DFT results

Task: estimate the DD-r2SCAN result for Na on Zn's site next to interstitial H in zinc-blende ZnS [F-43m] (in its lowest form at each charge) (remark: the pair may not be bound; not checked against measurements).
Answer: lowest eigenvalue of the elastic dipole tensor in charge state -2, with the Fermi level at the VBM (positive for lattice expansion) 7.3 eV, second-largest principal value of the elastic dipole tensor P<sub>ij</sub> at q = -2 with the Fermi level at the valence band edge (positive sign for expansion) 7.4 eV and P<sub>1</sub> in the -2 charge state for E<sub>F</sub> = E<sub>v</sub> (elastic dipole principal values ordered P<sub>1</sub> ≥ P<sub>2</sub> ≥ P<sub>3</sub>, positive for dilatation of the crystal) 9.4 eV

Q: What does r2SCAN give for a K<sub>Sn</sub>-Y<sub>Sn</sub> pair in α-tin monoxide (in the q = 0 charge state)?
A: The Bader charge of one Sn atom 3.3 Å from the defect center is 1.32 e, the Bader charge of one Sn atom 3.9 Å from the defect center is 1.30 e, the mean Bader charge on 2 Sn atoms at 4.2 Å from the defect centre is 1.33 e, the mean Bader charge on 2 Sn atoms at 4.8 Å from the defect centre is 1.31 e, the Bader charge of one Sn atom 4.9 Å from the defect center is 1.31 e and the Bader charge of one Sn atom 5.5 Å from the defect center is 1.30 e.

Q: What does r2SCAN give for a trivalent silicon defect bonded to three oxygen atoms near the SiO<sub>2</sub>/Si(001) interface in model 3 (3.6 Å into the amorphous SiO2 from interface 2, total charge 0, reaction: Si• + HCl → Si-Cl + H) (remark: one path at one site in one model; not checked against measurements)?
A: The ΔE of reaction, isolated reactants to isolated products is -0.43 eV.

Q: What does r2SCAN+rVV10 give for the perovskite modification of KNbO<sub>3</sub> (coherent (110) layer, biaxial misfit strain u<sub>m</sub> = -2%, Amm2 phase, pseudo-cubic axes ordered a ≤ b) (remark: not checked against measurements; from finite fields, so perhaps 2-3% low)?
A: The high-frequency dielectric constant along a is 4.89, the bb component of the electronic dielectric tensor is 4.89 and the clamped-ion dielectric constant in the c direction is 5.28.

Task: estimate the r2SCAN on HSE06 geometries result for an O<sub>C</sub>-S<sub>C</sub> pair in 4H-silicon carbide (4H polytype, charge +1, spin 1/2, on the hexagonal site of C and the hexagonal site of C, about C1 symmetry, nucleus: Si with 3 C at 1.83 to 1.85 Å and 1 S at 2.18 Å, 3.05 Å from the atom with the most spin) (remark: probably depends on the cell's size; sensitive to the k-mesh).
Answer: net unpaired spin inside the atomic Voronoi polyhedron 0.062 electrons

Task: estimate the HSE06 band edges on the r2SCAN+rVV10 line-up result for a polar orthorhombic Hf<sub>0.5</sub>Zr<sub>0.5</sub>O<sub>2</sub>(111) thin film (space group Pca2_1) with iridium (111) top and bottom electrodes shorted together (6 cation planes thick, ordered alloy, fcc Ir strained to fit the film, abrupt single-domain model, polarization counted from cubic fluorite, with 1/2 O removed for each outermost cation at its top interface, polarized away from the top interface) (remark: this method missed its lab check).
Answer: electron SBH at the interface on the tail side of the polarization vector 2.41 eV, electron Schottky barrier height with polarization pointing toward the interface 2.69 eV, hole barrier height for polarization directed away from the interface 3.31 eV and hole Schottky barrier height with polarization pointing toward the interface 3.03 eV

Task: estimate the RPBE result for the Be<sub>Ta</sub> defect in rock-salt tantalum carbide [Fm-3m, #225] (remark: not checked against measurements).
Answer: defect relaxation volume -2.9 Å^3, rate of change of formation energy with (001) in-plane biaxial tensile strain 92 meV/% and strain derivative of the defect formation energy under uniaxial tension along [100] 39 meV/%

Q: What does RPBE//rev-vdW-DF2 give for the Rh(acac)(CO)<sub>2</sub> adsorbate on rhodium (211) with an B precoverage of 11.2 per nm² (1.78 nm² cell, acac: acetylacetonate) (remark: the same calculation in rev-vdW-DF2 missed its lab check on clean surfaces; the surface itself rearranges; an adsorbed state may be short-lived; it binds differently on the clean surface)?
A: The adsorption energy difference from the bare surface (positive if weaker) is 0.50 eV.

Task: estimate the r2SCAN result for the Cu<sub>i</sub> defect in monoclinic hafnium oxide (in the q = +1 charge state).
Answer: minimum copper–hafnium separation r<sub>min</sub> 2.56 Å and k<sub>stretch</sub>(Cu–Hf) for the nearest Hf 5.5 eV/Å²

Task: estimate the r2SCAN+rVV10//rev-vdW-DF2 result for the reaction MoN(PF3)* → Mo(PF3)* + N* on Mo/N-terminated β-Mo2N(001) (remark: this method puts whole depositions too far uphill; a ligand is bound by another atom than usual).
Answer: reaction energy for separately adsorbed reactants and products 0.16 eV

Task: estimate the HSE06 on r2SCAN geometries result for V-doped ZnO (P63mc, 2.78% of Zn sites substituted, 1.2×10²¹ cm⁻³) (neutral dopants arranged periodically, fixed undoped r2SCAN cell, without spin-orbit interaction) (remark: not checked against measurements).
Answer: theoretical host E<sub>g</sub> without dopants 2.514 eV

Q: What does r2SCAN+rVV10//rev-vdW-DF2 give for SiH3N(CH3)2 adsorbed on Si-terminated C54-TiSi2(111) precovered with 3.9 (Cp) per nm² (1.82 nm² cell) (remark: the layer has a lower arrangement that the search missed; a rough estimate, and no saddle; the path's top lies elsewhere)?
A: The energy required to push the molecule through the adsorbed layer, relative to the gas is 1.28 eV.